Computed values

dissociation of adsorbed RuOF3 into adsorbed RuF3 and O on Ru(0001) by harmonic transition-state theory on RPBE//rev-vdW-DF2 -> lg(k_fwd/s⁻¹) at 200 °C 8.1, lg(k_fwd/s⁻¹) at 300 °C 8.9, lg(k_fwd/s⁻¹) at 400 °C 9.5, base-10 logarithm of the per-site reverse rate constant in s⁻¹ at 300 °C and unit coverages 3.0
reaction Mo(N(CH3)2)* → Mo(CH3NCH2)* + H* on Si-terminated tetragonal MoSi2(112) by harmonic transition-state theory on rev-vdW-DF2 (remark: this method missed its lab check on barriers; the barrier may be too low, as DFT didn't follow the whole path) -> lg(k_fwd/s⁻¹) at 200 °C 8.4, lg(k_fwd/s⁻¹) at 300 °C 9.2, lg(k_fwd/s⁻¹) at 400 °C 9.7, base-10 logarithm of the per-site reverse rate constant in s⁻¹ at 300 °C and unit coverages 6.7
SiBr2Cl2* → SiBr2Cl* + Cl* on the Si-terminated tetragonal WSi2(112) surface by harmonic transition-state theory on RPBE//rev-vdW-DF2 (remark: a lower path, on which other bonds change too, may exist; the reactant is unbound in this method, so this means little) -> lg(k_fwd/s⁻¹) at 200 °C 5.1, lg(k_fwd/s⁻¹) at 300 °C 6.6, lg(k_fwd/s⁻¹) at 400 °C 7.6
reaction Mo(N(CH3)2)3(NH)* → Mo(N(CH3)2)3N* + H* on Mo/N-terminated β-Mo2N(001) by harmonic transition-state theory on rev-vdW-DF2 (remark: this method missed its lab check on barriers) -> lg(k_fwd/s⁻¹) at 200 °C 4.8, lg(k_fwd/s⁻¹) at 300 °C 6.3, lg(k_fwd/s⁻¹) at 400 °C 7.4, base-10 logarithm of the per-site reverse rate constant in s⁻¹ at 300 °C and unit coverages 3.1
dissociation of adsorbed BHF into adsorbed BH and F on Mo(110) by harmonic transition-state theory on r²SCAN+rVV10//rev-vdW-DF2 (remark: the same calculation in rev-vdW-DF2 missed its lab check on barriers) -> lg(k_fwd/s⁻¹) at 200 °C 0.4, lg(k_fwd/s⁻¹) at 300 °C 2.5, lg(k_fwd/s⁻¹) at 400 °C 4.0, base-10 logarithm of the per-site reverse rate constant in s⁻¹ at 300 °C and unit coverages 2.6
dissociation of adsorbed SiI3OC(CH3)(CHC(CH3)(O)) into adsorbed acetylacetonate (acac) and adsorbed SiI3 on the Ni/Si-terminated (111) surface of NiSi, acac: acetylacetonate by harmonic transition-state theory on optB88-vdW//rev-vdW-DF2 (remark: the same calculation in rev-vdW-DF2 missed its lab check on barriers; a lower, chelated state may have been missed; only an estimate, as no saddle converged) -> lg(k_fwd/s⁻¹) at 200 °C 7.5, lg(k_fwd/s⁻¹) at 300 °C 8.4, lg(k_fwd/s⁻¹) at 400 °C 9.1
the reaction Si(CH3)(OH)* → SiCH3* + OH* on W(110) by harmonic transition-state theory on rev-vdW-DF2 (remark: this method missed its lab check on barriers) -> lg(k_fwd/s⁻¹) at 200 °C 11.1, lg(k_fwd/s⁻¹) at 300 °C 11.4, lg(k_fwd/s⁻¹) at 400 °C 11.7, base-10 logarithm of the per-site reverse rate constant in s⁻¹ at 300 °C and unit coverages 4.6
fluorine-assisted activation H2* + F* → HF* + H* on Ir(111) precovered with 7.8 F per nm², slab cell with a surface area of 1.03 nm² by harmonic transition-state theory on optB88-vdW//rev-vdW-DF2 (remark: the same calculation in rev-vdW-DF2 missed its lab check on clean surfaces' barriers; an adsorbed state may be short-lived; may be too fast, as any rise to the separated fragments isn't counted) -> log10 of the forward reaction rate per site in s⁻¹ at unit coverages and 200 °C 11.4, log10 of the forward reaction rate per site in s⁻¹ at unit coverages and 300 °C 11.5, log10 of the forward reaction rate per site in s⁻¹ at unit coverages and 400 °C 11.7
cleavage of hydrogen from surface-bound CH3CH, with CH3C and H both staying adsorbed, on Mo3Si(110) terminated by silicon by harmonic transition-state theory on rev-vdW-DF2 (remark: this method missed its lab check on barriers) -> lg(k_fwd/s⁻¹) at 200 °C 9.7, lg(k_fwd/s⁻¹) at 300 °C 10.3, lg(k_fwd/s⁻¹) at 400 °C 10.7, base-10 logarithm of the per-site reverse rate constant in s⁻¹ at 300 °C and unit coverages 11.4
reaction Ti(CH3)Cp2* → TiCp2* + CH3* on Si-terminated C54-TiSi2(111) by harmonic transition-state theory on r²SCAN+rVV10//rev-vdW-DF2 (remark: the same calculation in rev-vdW-DF2 missed its lab check on barriers; no saddle, as the path falls straight to the products) -> lg(k_fwd/s⁻¹) at 200 °C 9.2, lg(k_fwd/s⁻¹) at 300 °C 9.7, lg(k_fwd/s⁻¹) at 400 °C 10.0, base-10 logarithm of the per-site reverse rate constant in s⁻¹ at 300 °C and unit coverages 6.3
reaction SiHI2* → SiI2* + H* on Ru/Si-terminated CsCl-type RuSi(110) by harmonic transition-state theory on RPBE//rev-vdW-DF2 -> lg(k_fwd/s⁻¹) at 200 °C 8.0, lg(k_fwd/s⁻¹) at 300 °C 9.1, lg(k_fwd/s⁻¹) at 400 °C 9.9, base-10 logarithm of the per-site reverse rate constant in s⁻¹ at 300 °C and unit coverages 13.1
decomposition of surface-bound Ru(C2H5)Cl3 to surface-bound RuCl3 and C2H5 on aluminum-terminated RuAl(100) by harmonic transition-state theory on rev-vdW-DF2 (remark: this method missed its lab check on barriers) -> lg(k_fwd/s⁻¹) at 200 °C -0.9, lg(k_fwd/s⁻¹) at 300 °C 1.7, lg(k_fwd/s⁻¹) at 400 °C 3.5
reaction Ir(Me-amd)(CO)2* → Ir(Me-amd)(CO)* + CO* on Si-terminated IrSi(011) (axes b < a < c), Me-amd: N,N'-dimethylacetamidinate by harmonic transition-state theory on rev-vdW-DF2 (remark: this method missed its lab check on barriers) -> lg(k_fwd/s⁻¹) at 200 °C 6.8, lg(k_fwd/s⁻¹) at 300 °C 8.0, lg(k_fwd/s⁻¹) at 400 °C 8.8, base-10 logarithm of the per-site reverse rate constant in s⁻¹ at 300 °C and unit coverages 4.3, common logarithm of the reaction probability per molecule striking the surface from the gas at 300 °C 0.0
the reaction Ti(NH3)Br2* → Ti(HBr)(NH2)Br* on N/Ti-terminated TiN(100) by harmonic transition-state theory on r²SCAN+rVV10//rev-vdW-DF2 (remark: the same calculation in rev-vdW-DF2 missed its lab check on barriers) -> lg(k_fwd/s⁻¹) at 200 °C -3.8, lg(k_fwd/s⁻¹) at 300 °C -0.8, lg(k_fwd/s⁻¹) at 400 °C 1.3, log10 of the reverse rate constant in s⁻¹ at 300 °C 11.0
reaction CO* → C* + O* on Al/Ni-terminated NiAl(110) precovered with 8.5 CO per nm², slab cell with a surface area of 0.94 nm² by harmonic transition-state theory on optB88-vdW//rev-vdW-DF2 (remark: the same calculation in rev-vdW-DF2 missed its lab check on clean surfaces' barriers; the barrier may be too high, as the path starts above the reactants' lowest state; the saddle has no imaginary mode on a rigid slab; the surface itself rearranges; the saddle is mainly another motion than the bond's breaking) -> lg(k_fwd/s⁻¹) at 200 °C -6.2, lg(k_fwd/s⁻¹) at 300 °C -3.1, lg(k_fwd/s⁻¹) at 400 °C -0.9, log10 of the reactive sticking probability at 300 °C, assuming no blocking by the layer -16.1
reaction of adsorbed N,N'-dimethylacetamidinate with adsorbed N2H4 to give adsorbed N,N'-dimethylacetamidine and adsorbed NH2NH on Cu(111), HMe-amd: N,N'-dimethylacetamidine, Me-amd: N,N'-dimethylacetamidinate by harmonic transition-state theory on RPBE//rev-vdW-DF2 -> log10 of the forward reaction rate per site in s⁻¹ at unit coverages and 200 °C 3.5, log10 of the forward reaction rate per site in s⁻¹ at unit coverages and 300 °C 4.8, log10 of the forward reaction rate per site in s⁻¹ at unit coverages and 400 °C 5.7, base-10 logarithm of the per-site reverse rate constant in s⁻¹ at 300 °C and unit coverages 7.4
the reaction CH3C(O)CHC(CH2)O* → CH3C(O)CHCCH2* + O* on Si-terminated PtSi(011) (axes b < a < c) by harmonic transition-state theory on RPBE//rev-vdW-DF2 -> lg(k_fwd/s⁻¹) at 200 °C 2.5, lg(k_fwd/s⁻¹) at 300 °C 4.5, lg(k_fwd/s⁻¹) at 400 °C 5.9
the reaction AlH2Cl* → AlH2* + Cl* on Al-terminated Al3Ta(110) by harmonic transition-state theory on RPBE//rev-vdW-DF2 -> lg(k_fwd/s⁻¹) at 200 °C 6.7, lg(k_fwd/s⁻¹) at 300 °C 7.8, lg(k_fwd/s⁻¹) at 400 °C 8.6, base-10 logarithm of the per-site reverse rate constant in s⁻¹ at 300 °C and unit coverages 12.1, common logarithm of the reaction probability per molecule striking the surface from the gas at 300 °C 0.0
dissociation of adsorbed CH2C(O)CHCO into adsorbed CHC(O)CHCO and H on Co(0001) by harmonic transition-state theory on r²SCAN+rVV10//rev-vdW-DF2 (remark: the same calculation in rev-vdW-DF2 missed its lab check on barriers) -> lg(k_fwd/s⁻¹) at 200 °C 2.8, lg(k_fwd/s⁻¹) at 300 °C 4.6, lg(k_fwd/s⁻¹) at 400 °C 5.9, base-10 logarithm of the per-site reverse rate constant in s⁻¹ at 300 °C and unit coverages 8.6
the reaction (Cp)* → cyclo[CCHCHCHCH]* + H* on Rh(211) by harmonic transition-state theory on rev-vdW-DF2 (remark: this method missed its lab check on barriers) -> lg(k_fwd/s⁻¹) at 200 °C 6.8, lg(k_fwd/s⁻¹) at 300 °C 8.0, lg(k_fwd/s⁻¹) at 400 °C 8.8, base-10 logarithm of the per-site reverse rate constant in s⁻¹ at 300 °C and unit coverages 7.4
reaction Ta(N(CH3)2)5(NH)* → Ta(N(CH3)2)4(NH)* + N(CH3)2* on N-terminated ε-TaN(10-11) by harmonic transition-state theory on r²SCAN+rVV10//rev-vdW-DF2 (remark: the same calculation in rev-vdW-DF2 missed its lab check on barriers) -> lg(k_fwd/s⁻¹) at 200 °C 6.1, lg(k_fwd/s⁻¹) at 300 °C 7.3, lg(k_fwd/s⁻¹) at 400 °C 8.2, base-10 logarithm of the per-site reverse rate constant in s⁻¹ at 300 °C and unit coverages -20.4
the reaction Co(acac)3* → Co(CH3C(O)CHC(CH2)O)(acac)2* + H* on Al/Co-terminated CoAl(110), acac: acetylacetonate by harmonic transition-state theory on rev-vdW-DF2 (remark: this method missed its lab check on barriers) -> lg(k_fwd/s⁻¹) at 200 °C 11.9, lg(k_fwd/s⁻¹) at 300 °C 12.0, lg(k_fwd/s⁻¹) at 400 °C 12.1, common logarithm of the reaction probability per molecule striking the surface from the gas at 300 °C 0.0
the reaction cyclo[CH(SiCl3)CHCHCHCH]* → (Cp)* + SiCl3* on Si-terminated CoSi2(111) by harmonic transition-state theory on rev-vdW-DF2 (remark: this method missed its lab check on barriers) -> lg(k_fwd/s⁻¹) at 200 °C -1.2, lg(k_fwd/s⁻¹) at 300 °C 1.0, lg(k_fwd/s⁻¹) at 400 °C 2.6, base-10 logarithm of the per-site reverse rate constant in s⁻¹ at 300 °C and unit coverages -5.4, common logarithm of the reaction probability per molecule striking the surface from the gas at 300 °C -10.6
elementary step Ir(CO)3* → Ir(CO)2* + CO* on IrAl(110) with mixed Al/Ir termination by harmonic transition-state theory on RPBE//rev-vdW-DF2 -> lg(k_fwd/s⁻¹) at 200 °C 11.6, lg(k_fwd/s⁻¹) at 300 °C 11.8, lg(k_fwd/s⁻¹) at 400 °C 12.0, base-10 logarithm of the per-site reverse rate constant in s⁻¹ at 300 °C and unit coverages 5.1